Calculated properties

vacancy-compensated Na-doped wurtzite Zn0.67Mg0.33O (Na on 8.33% of cation sites, vacancies on 4.17% of O sites), unstressed, disorder represented by a single Zn28Mg16Na4O46 quasirandom cell | r²SCAN+rVV10 | mean Zn charge state from Bader partitioning, positive for electron loss: 1.26 e | mean Mg charge state from Bader partitioning, positive for electron loss: 1.73 e | mean Na charge state from Bader partitioning, positive for electron loss: 0.85 e | mean O charge state from Bader partitioning, positive for electron loss: -1.45 e